DFT results

Formula  Symmetry  Case  Method  Result
orthorhombic YZr5In6(001) surface  No. 71  slab thickness = 13.4 Å  r²SCAN  electronic DOS in a window of about ±0.2 eV centered on the Fermi energy 0.808 states/eV per atom
Zr2PdGa  P4/mmm  (110) surface, 4.3 Å film  r²SCAN  electronic DOS in a window of about ±0.2 eV centered on the Fermi energy 1.381 states/eV per atom
tetragonal RuIrO4(100) surface  No. 109  slab thickness = 9.5 Å  GGA-PBEsol  electronic DOS in a window of about ±0.2 eV centered on the Fermi energy 0.647 states/eV per atom
Y5SbBi4  Immm  -  HSE  electronic DOS in a window of about ±0.2 eV centered on the Fermi energy 0.099 states/eV per atom
tetragonal Cu8As(110) surface  No. 139  slab thickness = 10.8 Å  DFT-LDA  electronic DOS in a window of about ±0.2 eV centered on the Fermi energy 0.318 states/eV per atom
orthorhombic Fe2Rh2Pt5(001) surface  No. 69  slab thickness = 11.5 Å  BEEF-vdW  electronic DOS in a window of about ±0.2 eV centered on the Fermi energy 1.105 states/eV per atom; DOS spin polarization near EF -5.64 %; maximum spin magnetic moment on a single atom 3.261 Bohr magnetons
orthorhombic ordered Ta0.6Nb0.4C(001) surface  No. 71  slab thickness = 15.7 Å  HSE  electronic DOS in a window of about ±0.2 eV centered on the Fermi energy 0.284 states/eV per atom
trigonal Ti2TaRu6Al3(10-10) surface  No. 164  slab thickness = 3.7 Å  r²SCAN+SOC  electronic DOS in a window of about ±0.2 eV centered on the Fermi energy 0.838 states/eV per atom